Computed values

formula, space group, case, functional, remark, result
Mg2ZnHgSSe3, Pm, -, optB88-vdW, -, directionally averaged hole effective mass (harmonic mean) 0.298 mₑ
CaCu2Se2, P-3m1, -, DFT-PBEsol, -, directionally averaged hole effective mass (harmonic mean) 0.226 mₑ; single-crystal elastic constant C11 124.3 GPa; single-crystal elastic constant C12 51.62 GPa; single-crystal elastic constant C13 45.69 GPa; single-crystal elastic constant C33 120.9 GPa
TiAs2O6F2, P-3m1, on the lattice of TiP2O6F2, r²SCAN+D3(BJ), doubtful, directionally averaged hole effective mass (harmonic mean) 1.752 mₑ
C7H4Cl2O, P21, +3% biaxial strain in the (001) plane, r²SCAN+D4, -, directionally averaged hole effective mass (harmonic mean) 3.469 mₑ